DFT results

Q: What does RPBE//r²SCAN+rVV10 give for a full inhibitor layer of butanal (bound by butanal → C4H7O* + ½ H2) on W (110), bare (1.48 nm² slab cell, inhibitor loading 4.0 molecules/nm²) (remark: r2SCAN+rVV10 missed its lab check on layers' densities and losses)?
A: The mean reaction energy per molecule is -0.39 eV and the reaction energy of putting back the most weakly held molecule is 0.09 eV.

Task: estimate the transition-state theory on optB88-vdW//r²SCAN+rVV10 (no better than guessing on published processes) result for the initial uptake of tetrakis(dimethylamido)hafnium after the inhibitor iodoethane (100 Pa; a layer with a one-molecule gap in each cell wherever it stays) on clean (0001) surface of ruthenium in comparison with amorphous HfO2 bearing 6.7 OH per square nanometer (under 10 Pa of precursor) (remark: r2SCAN+rVV10 missed its lab check on sticking probabilities; first steps on ideal surfaces, not a film's selectivity; one patch of a glass that a learned potential made; this approach missed its lab check on selectivity; uptake on HfO2 may be too low; uptake on Ru(0001) may be too high).
Answer: log10 of the uptake rate on Ru(0001) over that on HfO2 (150 °C) -2.5 and log10 of the uptake rate on Ru(0001) over that on HfO2 (250 °C) -4.1

Task: estimate the RPBE result for the Si adatom on the Si-terminated (111) surface of CsCl-type OsSi (ideal surface with the energetically preferred termination) (remark: the same calculation in r2SCAN missed its lab check on pure metals' adatoms; this ideal face wouldn't be stable in equilibrium).
Answer: migration barrier 0.59 eV

Task: estimate the rev-vdW-DF2 result for acetylacetone (enol) adsorbed on TiN(111), with a full layer of O in the places of the next N (coverage 1.08 per nm², intact) (remark: not checked against measurements; an idealized termination; at best metastable, as a reacted form is lower in r2SCAN+rVV10; a bond of the surface opens).
Answer: adsorption energy (negative if bound) -0.91 eV

Q: What does RPBE//rev-vdW-DF2 give for Ni(cyclo[CCHCHCHCH])(CH2CHCH2) adsorbed on Ni-terminated δ-Ni2Si(100) (axes b < a < c) (remark: the same calculation in rev-vdW-DF2 missed its lab check)?
A: The formation energy (against Ni(s), CH4(g) and H2(g)) is 9.64 eV.

Q: What does r²SCAN-D4/SMD//B3LYP-D4 with no outer waters and a literature proton hydration energy give for [Cd(OH)(H2O)5]⁺ = [Cd(OH)2(H2O)3] + H2O + H⁺ (aqueous) (remark: the same calculation in ωB97M-V/SMD missed its lab check; the method's mean absolute error on like measurements is 4.0 log units)?
A: The pKa at 25 °C is 10.5.

Q: What does optB88-vdW//rev-vdW-DF2 give for CH3C(CH2)CH2 adsorbed on Cu(111) (remark: the same calculation in rev-vdW-DF2 missed its lab check)?
A: The formation energy (against CH4(g) and H2(g)) is 3.37 eV.

Task: estimate the DFT (PBEsol) result for a cluster of 4 Mo atoms on the bare TiC(100) surface (unreacted with the surface) (remark: the same calculation in r2SCAN+rVV10 missed its lab check).
Answer: energy of the heaped or upright form less the flat-lying form 3.02 eV

Q: What does HSE06 on r²SCAN geometries give for a Zn atom (neighbours O at 1.90, 1.92, 1.94 and 2.02 Å; nearest metal Zn at 3.04 Å; 2.38 Å from the defect) at an O vacancy (charge +1; the missing O was bonded to 1 Ga and 3 Zn; nearest metals Zn at 1.8 Å, Ga at 1.8 Å, Zn at 2.4 Å, Zn at 2.7 Å and Zn at 3.3 Å) in amorphous oxide with a metal composition of In:Ga:Zn = 1:3:6 (remark: a learned potential made the glass; this form is never the stable one in HSE06)?
A: The net s spin on the atom (in its PAW sphere) is -0.001 electrons, the net p spin on the atom (in its PAW sphere) is -0.001 electrons and the net d spin on the atom (in its PAW sphere) is 0.006 electrons.

Task: estimate the DFT (r2SCAN) result for an O atom (bonded to 2 In and 2 Zn; 3.26 Å from the defect) at interstitial H (charge -1; as a hydroxyl; nearest metals Zn at 2.3 Å, Zn at 2.4 Å, Zn at 2.4 Å, Zn at 2.5 Å and In at 2.8 Å) in amorphous In-Zn-O with In:Zn = 1:5 (remark: not checked against measurements; a learned potential made the glass; it may ionize in a larger cell; metals trap two of the electrons, and in HSE06 such forms are almost never as stable as charge +1; without the cell's charged background, about 0.2 eV higher per unit of positive charge; with the core hole its sign may differ).
Answer: initial-state O 1s binding-energy shift (relative to its element's mean in the defect-free film) 0.33 eV and initial-state O 1s binding-energy shift (relative to the same atom without the defect) 0.02 eV

Task: estimate the B2GP-PLYP-D3(BJ)//ωB97X-D3(BJ) result for gaseous OsOCl (name: chlorooxoosmium) (remark: not checked against measurements; a ground state's spin is unsure).
Answer: adiabatic ionization energy 9.39 eV

Task: estimate the HSE06 on r²SCAN geometries result for Nb-doped β-Ga2O3 (C2/m, 4.17% of Ga sites substituted, 1.6×10²¹ cm⁻³) (charge-neutral periodic doping, site bonded to 6 oxygen atoms, cell fixed to the undoped r2SCAN lattice, dopant site symmetry m, no spin-orbit interaction) (remark: this method missed its lab check; dopant states pin the Fermi level, so the carrier count is an estimate).
Answer: rise of the absorption edge (undoped host with as many electrons in rigid bands) 0.217 eV, optical effective mass (undoped host with as many electrons in rigid bands) 0.292 m_e and unscreened plasma energy (undoped host with as many electrons in rigid bands) 0.547 eV